According to MACE-MPA-0 (machine-learned potential), orthorhombic ScGdO3 in #25 has a frequency of the lowest Γ-point optical mode (negative values denote imaginary frequencies) of -110.2 1/cm. At the r²SCAN level, hexagonal MnSrO3 in #194 (spins alternating (0001) planes) (remark: doubtful: it includes the strain energy of another functional's geometry) shows an energy referenced to the solution from a ferromagnetic initial guess of -168.7 meV per Mn atom.